DFT results

Task: estimate the r2SCAN result for Sr$_3$Ta$_4$O$_{12}$ (strontium tantalum oxide) (No. 229).
Answer: smallest eigenvalue of the plasma frequency tensor 3.80 eV, intermediate principal plasma energy normalized to the largest 1, flat-surface solar absorptance 46 %, luminous transmittance in daylight (10 nm film) 98 %, Q$_{LSP}$ (−ε′/ε″) at 633 nm 0.00 and reflectivity at 633 nm 28 %

Task: estimate the r²SCAN+rVV10 result for C$_2$KNdO$_6$ (No. 7).
Answer: volume per atom 13 Å³ per atom

Q: What does G₀W₀@r²SCAN give for YCu$_2$P$_2$ (yttrium copper phosphide) (No. 164)?
A: The hot-electron lifetime at 2 eV (G0W0) is 13.9 fs, the inelastic mean free path (IMFP) of 2 eV electrons from G₀W₀ is 6.7 nm, the inelastic mean free path (IMFP) of 5 eV electrons from G₀W₀ is 1.9 nm, the τ$_h$ at 2 eV (G₀W₀) is 3.5 fs and the hot-hole inelastic mean free path λ$_h$ at 2 eV from one-shot GW is 1.0 nm.

Task: estimate the DD-RSH-CAM with spin-orbit coupling result for CaO$_6$SiTe (No. 149).
Answer: calculated band gap E$_g$ 7.6 eV